DFT results

We ran HSE06 hybrid DFT on Sr3MgC8 (Cm) (remark: doubtful: the cell and its end members may not have kept one structure) and found that its mixing enthalpy with respect to C2/m MgC₂ and C2/m SrC₂ is 43.78 meV/atom.

We ran r2SCAN meta-GGA on the (11-20) surface of Nb2CN (P-6m2) (7.5 Å film) and found that its ⟨d_NN⟩ is 2.098 angstrom, its film thickness measured between the outermost atomic centers is 6.072 angstrom and its shortest interatomic distance d_min is 1.986 angstrom.

When an atomically thin sheet of manganese gallium sulfide MnGa₂S₄ (R3m) (2L) is calculated with rev-vdW-DF2 (remark: doubtful), the work function φ is 5.8 eV.

When the (111) surface of Sr2Ca6Ir (Fm-3m) (6.5 Å film) is calculated with r2SCAN+SOC, the work function φ is 2.7 eV.

When TiSiSb (P4/nmm) is calculated with SOGGA, the DOS within ~0.2 eV of E_F is 0.463 states/eV per atom.

When Sr₃Rh₄Zn₂ intermetallic (C2/m) is calculated with r2SCAN meta-GGA, the DOS within ~0.2 eV of E_F is 0.760 states/eV per atom.

We ran GGA-PBEsol on the cesium lithium antimonide Cs₂LiSb (Cmcm) (remark: doubtful) and found that its orientationally averaged electronic relative permittivity ε_r,∞ is 6.669 and its n_∞ (orientational average) is 2.582.

We ran HSE06 hybrid DFT on the (100) CuBiSF₂ surface (Cmcm) (slab thickness = 7.7 Å) and found that its ionization energy is 6.5 eV.

When a gold dopant on an indium site (AuIn) in Ni3Sn-type Ni₃In (substitution level 1/6) is calculated with HSE06 hybrid DFT (remark: doubtful: it includes the strain energy of another functional's geometry), the substitution energy E_sub is 0.1 eV.

We ran HSE06 hybrid DFT on a neutral O vacancy (site 6 of 8) in MgGeNb2O8 (Cm) (36-atom cell) and found that its calculated widest gap in the density of states around E_F is 3.052 eV and its calculated ε(lowest unoccupied) − ε(highest occupied) is 3.052 eV.

We ran PET-MAD-S 1.6 (machine-learned potential) on SrMg₂Rh intermetallic (R3m) and found that its average volume per atom is 26 Å³ per atom.

When Ti₂FeIr intermetallic (P4/mmm) is calculated with PET-OMat-S (machine-learned potential), the E_f is -0.6 eV per atom.

We ran r2SCAN meta-GGA on a tantalum dopant on a cobalt site (TaCo) in CoSn₂ intermetallic (I4/mcm) (substitution level 1/8) and found that its DOS within ~0.4 eV of E_F is 0.516 states/eV per atom.

We ran GGA-PBEsol on a zinc dopant on a gallium site (ZnGa) (4-fold site) in Sr₂Au₄AgGa₃ intermetallic (C222) (substitution level 1/9) and found that its substitution energy E_sub is 0.3 eV.

When Ag substituting for Pd (site 4 of 4) in Fe2Pd9Bi (P4/mmm) (1 in 18) is calculated with r2SCAN meta-GGA, the length of lattice vector a is 3.954 angstrom, the c-axis length is 11.89 angstrom, the average distance from the dopant site to its 12 nearest neighbors is 2.858 angstrom and the volume change per atom is 0.889 %.

We ran r2SCAN meta-GGA on Hf₂Ti₂Mn₃Ir intermetallic (Pmmm) (remark: doubtful) and found that its DOS within ~0.4 eV of E_F is 0.709 states/eV per atom, its electron spin polarization in an energy window around E_F is -68.89 %, its arithmetic mean of the Voigt and Reuss shear moduli is 73.01 GPa, its aggregate Young's modulus Y (VRH) is 188.7 GPa, its maximum atom-resolved spin moment is 1.345 μ_B and its mixing enthalpy with respect to Pmmm Hf₄Mn₃Ir and Pmmm Ti₄Mn₃Ir is 42.40 meV/atom.

We ran r2SCAN+rVV10 on a sulfur dopant on a chlorine site (SCl) in rubidium potassium rhodium chloride Rb₂KRhCl₆ (P3̄m1) (substitution level 1/18) and found that its substitution energy E_sub is 2.3 eV.

When the calcium lead telluride CaPb₄Te₅ (I4/m) is calculated with PET-OMat-S (machine-learned potential), the average volume per atom is 35 Å³ per atom.

When the (101̄0) MAX-phase Hf₂AlC surface (slab thickness = 8.4 Å) is calculated with HSE06 hybrid DFT, the DOS within ~0.2 eV of E_F is 0.387 states/eV per atom.

We ran r2SCAN+D3(BJ) on ordered Sb₂Te₀.₅Se₂.₅ (Cm) and found that its arithmetic mean of the Voigt and Reuss shear moduli is 20.90 GPa, its aggregate Young's modulus Y (VRH) is 51.76 GPa, its mixing enthalpy with respect to R3̄m Sb₂Te₃ and R3̄m Sb₂Se₃ is -2.342 meV/atom and its Hill-averaged Poisson ratio is 0.238.

When the (010) Cu₂ZnSiO₄ surface (C2/m) (slab thickness = 4.2 Å) is calculated with HSE12, the CBM depth below vacuum is 3.8 eV.

We ran r2SCAN+rVV10 on a silver dopant on a ruthenium site (AgRu) in magnesium lanthanum ruthenium germanide MgLaRu₂Ge₂ (P4mm) (substitution level 1/8) and found that its DOS within ~0.4 eV of E_F is 0.461 states/eV per atom.

When a neutral missing thallium atom (VTl) (10-fold site) in Sr₅Tl₃ intermetallic (Fmmm) (Sr-rich case, periodic cell with 32 atoms) is calculated with PET-OMat-S (machine-learned potential), the formation enthalpy is 0.4 eV.

We ran GGA-PBEsol on a neutral missing cadmium atom (VCd) in beryllium cadmium selenide BeCdSe₂ (P4̄m2) (32-atom supercell, elemental reference states) and found that its formation enthalpy is 2.6 eV.

We ran GGA-PBEsol on Ni₂Fe₂Pd₃ intermetallic (Cm) and found that its average volume per atom is 13 Å³ per atom.

We ran optB86b-vdW on a silver dopant on an iridium site (AgIr) in yttrium iridium silicide Y₂IrSi₂ (C2/m) (substitution level 1/6) (remark: doubtful: it includes the strain energy of another functional's geometry) and found that its substitution energy E_sub is 1.7 eV.

We ran BEEF-vdW on the (110) facet of potassium gold carbide KAuC₂ (P4/mmm) (slab thickness = 9.0 Å) and found that its surface energy per unit area is 0.2 J m⁻².

When a neutral missing selenium atom (VSe) in calcium lanthanum selenide CaLaSe₂ (I4₁/amd) (calculated in a cell of 32 atoms) is calculated with HSE06 hybrid DFT, the DOS within ~0.4 eV of E_F is 0.343 states/eV per atom.

When the lanthanum gold silicide LaAuSi (P6̄m2) is calculated with r2SCAN meta-GGA, the average volume per atom is 23 Å³ per atom.

When S substituting for Se in CdHgC4N4Se4 (P1) (1 in 8) is calculated with HSE06 hybrid DFT, the calculated widest gap in the density of states around E_F is 3.307 eV and the calculated ε(lowest unoccupied) − ε(highest occupied) is 3.307 eV.

We ran r2SCAN meta-GGA on the (112̄0) facet of strontium zinc bismuth hydride SrZnBiH (P3m1) (slab thickness = 11.2 Å) and found that its ionization energy is 4.4 eV.

When a nickel dopant on a germanium site (NiGe) (6-fold site) in titanite-type CaGe₂O₅ (C2/c) (substitution level 1/8) is calculated with HSE06 hybrid DFT, the length of lattice vector a is 6.546 angstrom, the b lattice parameter is 8.755 angstrom, the c-axis length is 6.908 angstrom, the average distance from the dopant site to its 6 nearest neighbors is 1.873 angstrom and the volume change per atom is -1.023 %.